Computed values

hexagonal Zr₅Sn₃C in P6₃/mcm, no. 193, Pb at the Sn position, 1/12 substitution
functional: DFT (PBEsol)
DOS within ~0.4 eV of E_F: 0.552 states/eV per atom

hexagonal Ag₃ZnIn₃ in P6₃/mmc, no. 194, Li at the Zn position, 1/4 substitution
functional: HSE06 hybrid DFT
remark: doubtful
DOS within ~0.4 eV of E_F: 0.283 states/eV per atom

monoclinic PbSn₂HgTe₄ in P2/m, no. 10
functional: DFT (PBEsol)
DOS within ~0.4 eV of E_F: 0.355 states/eV per atom
shear modulus (VRH average): 14.07 GPa
isotropic Young's modulus in the Voigt–Reuss–Hill (VRH) scheme: 38.41 GPa
VRH Poisson's ratio: 0.365

A15 V₃Al, In at the Al position, 25% In-doped
functional: DFT (PBEsol)
DOS within ~0.4 eV of E_F: 1.357 states/eV per atom